Computed values

KLiSi2O5 in P21 was studied in r²SCAN, where its piezoelectric stress coefficient e33 maximized over crystal orientation equals 0.37 C/m², its highest longitudinal piezoelectric charge constant d equals 3.0 pC/N, its maximum shear piezoelectric charge constant equals 4.7 pC/N, its hydrostatic charge coefficient dh (absolute value) equals 3.2 pC/N, its effective g33 along the optimum direction equals 56.3 mV m/N and its (k_t²)_max equals 2.2 %.
Within r²SCAN and PBEsol+U, Sn₂MnLa₆S₁₄ in P3, no. 143 is found to have a piezoelectric stress coefficient e33 maximized over crystal orientation of 1.37 C/m², a highest longitudinal piezoelectric charge constant d of 46.9 pC/N, a maximum shear piezoelectric charge constant of 52.2 pC/N, a hydrostatic charge coefficient dh (absolute value) of 7.2 pC/N, an effective g33 along the optimum direction of 156 mV m/N and a (k_t²)_max of 10.9 %.
trigonal Te in P3121 was studied in r²SCAN+rVV10 and r²SCAN, where its piezoelectric stress coefficient e33 maximized over crystal orientation equals 1.06 C/m², its highest longitudinal piezoelectric charge constant d equals 61.5 pC/N, its maximum shear piezoelectric charge constant equals 126 pC/N, its hydrostatic charge coefficient dh (absolute value) equals 0.0 pC/N, its effective g33 along the optimum direction equals 135 mV m/N and its (k_t²)_max equals 9.1 %.
copper(I) tetraiodomercurate(II) in P4̄2m, no. 111 was studied in r²SCAN+rVV10 and r²SCAN, where its piezoelectric stress coefficient e33 maximized over crystal orientation equals 0.34 C/m², its highest longitudinal piezoelectric charge constant d equals 13.1 pC/N, its maximum shear piezoelectric charge constant equals 25.3 pC/N, its hydrostatic charge coefficient dh (absolute value) equals 0.0 pC/N, its effective g33 along the optimum direction equals 143 mV m/N and its (k_t²)_max equals 2.9 %.
Within r²SCAN+rVV10 and r²SCAN, ZnGaAlTe4 in I-4 is found to have a piezoelectric stress coefficient e33 maximized over crystal orientation of 0.07 C/m², a highest longitudinal piezoelectric charge constant d of 1.2 pC/N, a maximum shear piezoelectric charge constant of 3.0 pC/N, a hydrostatic charge coefficient dh (absolute value) of 0.0 pC/N, an effective g33 along the optimum direction of 12.9 mV m/N and a (k_t²)_max of 0.1 %.
Cu2ZnSiTe2S2 in C2 was studied in r²SCAN, where its piezoelectric stress coefficient e33 maximized over crystal orientation equals 0.08 C/m², its highest longitudinal piezoelectric charge constant d equals 0.8 pC/N, its maximum shear piezoelectric charge constant equals 1.6 pC/N, its hydrostatic charge coefficient dh (absolute value) equals 0.8 pC/N, its effective g33 along the optimum direction equals 8.0 mV m/N and its (k_t²)_max equals 0.1 %.
Within r²SCAN, scandium tellurate in P321, no. 150 is found to have a piezoelectric stress coefficient e33 maximized over crystal orientation of 0.17 C/m², a highest longitudinal piezoelectric charge constant d of 1.1 pC/N, a maximum shear piezoelectric charge constant of 2.2 pC/N, a hydrostatic charge coefficient dh (absolute value) of 0.0 pC/N, an effective g33 along the optimum direction of 8.2 mV m/N and a (k_t²)_max of 0.1 %.
LiVP2O7 in P21 was studied in r²SCAN+U and HSE06, where its piezoelectric stress coefficient e33 maximized over crystal orientation equals 0.34 C/m², its highest longitudinal piezoelectric charge constant d equals 2.6 pC/N, its maximum shear piezoelectric charge constant equals 3.5 pC/N, its hydrostatic charge coefficient dh (absolute value) equals 4.1 pC/N, its effective g33 along the optimum direction equals 46.9 mV m/N and its (k_t²)_max equals 1.4 %.
Li2EuGeS4 in I-42m was studied in r²SCAN and HSE06, where its piezoelectric stress coefficient e33 maximized over crystal orientation equals 0.17 C/m², its highest longitudinal piezoelectric charge constant d equals 2.9 pC/N, its maximum shear piezoelectric charge constant equals 14.4 pC/N, its hydrostatic charge coefficient dh (absolute value) equals 0.0 pC/N, its effective g33 along the optimum direction equals 33.6 mV m/N and its (k_t²)_max equals 0.5 %.
Within r²SCAN, Ag2MgTiS4 in I-4 is found to have a piezoelectric stress coefficient e33 maximized over crystal orientation of 0.30 C/m², a highest longitudinal piezoelectric charge constant d of 9.6 pC/N, a maximum shear piezoelectric charge constant of 18.7 pC/N, a hydrostatic charge coefficient dh (absolute value) of 0.0 pC/N, an effective g33 along the optimum direction of 107 mV m/N and a (k_t²)_max of 1.3 %.
Al₇InN₈ in Cm, no. 8 was studied in r²SCAN, where its piezoelectric stress coefficient e33 maximized over crystal orientation equals 1.35 C/m², its highest longitudinal piezoelectric charge constant d equals 4.9 pC/N, its maximum shear piezoelectric charge constant equals 6.5 pC/N, its hydrostatic charge coefficient dh (absolute value) equals 0.6 pC/N, its effective g33 along the optimum direction equals 52.9 mV m/N and its (k_t²)_max equals 5.6 %.
Within r²SCAN+rVV10 and r²SCAN, Ag2GeSe2S in Cmc21 is found to have a piezoelectric stress coefficient e33 maximized over crystal orientation of 0.24 C/m², a highest longitudinal piezoelectric charge constant d of 5.9 pC/N, a maximum shear piezoelectric charge constant of 14.2 pC/N, a hydrostatic charge coefficient dh (absolute value) of 3.1 pC/N, an effective g33 along the optimum direction of 54.6 mV m/N and a (k_t²)_max of 0.8 %.
TlV₃O₁₂Se₂ in P6₃, no. 173 was studied in r²SCAN, where its piezoelectric stress coefficient e33 maximized over crystal orientation equals 0.24 C/m², its highest longitudinal piezoelectric charge constant d equals 6.7 pC/N, its maximum shear piezoelectric charge constant equals 5.0 pC/N, its hydrostatic charge coefficient dh (absolute value) equals 7.9 pC/N, its effective g33 along the optimum direction equals 84.2 mV m/N and its square of the largest thickness-shear coupling factor k equals 0.6 %.
La₄As₂O₃S₆ in Iba2, no. 45 was studied in r²SCAN, where its piezoelectric stress coefficient e33 maximized over crystal orientation equals 0.13 C/m², its highest longitudinal piezoelectric charge constant d equals 2.4 pC/N, its maximum shear piezoelectric charge constant equals 6.6 pC/N, its hydrostatic charge coefficient dh (absolute value) equals 1.6 pC/N, its effective g33 along the optimum direction equals 20.3 mV m/N and its (k_t²)_max equals 0.2 %.
Within r²SCAN, α-lead orthovanadate is found to have a piezoelectric stress coefficient e33 maximized over crystal orientation of 1.88 C/m², a highest longitudinal piezoelectric charge constant d of 32.1 pC/N, a maximum shear piezoelectric charge constant of 51.6 pC/N, a hydrostatic charge coefficient dh (absolute value) of 38.1 pC/N, an effective g33 along the optimum direction of 97.8 mV m/N and a (k_t²)_max of 18.5 %.
Cr₄AlAgSe₈ in F4̄3m, no. 216 was studied in r²SCAN and HSE06, where its piezoelectric stress coefficient e33 maximized over crystal orientation equals 0.13 C/m², its highest longitudinal piezoelectric charge constant d equals 1.7 pC/N, its maximum shear piezoelectric charge constant equals 3.0 pC/N, its hydrostatic charge coefficient dh (absolute value) equals 0.0 pC/N, its effective g33 along the optimum direction equals 17.4 mV m/N and its (k_t²)_max equals 0.1 %.